Simulation summary

Formula  Symmetry  Case  Functional  Remark  Vertical photoionization energy for electron emission from charge state -1 [eV]  Photon energy of vertical emission on hole capture at charge -1, if radiative [eV]
Ga1 In1 O4 Zn1  P2/m, No. 10  nearest-neighbor V_O–Zn_Ga pair, cation-ordered structure, O site coordinated by 2 Ga + 2 Zn (mean distance 1.99 Å), total magnetic moment 1 μB for q = 0 and 0 μB for q = -1  HSE06  one charge is never the lowest (negative U); such energies were too low in their lab check  1.36  1.66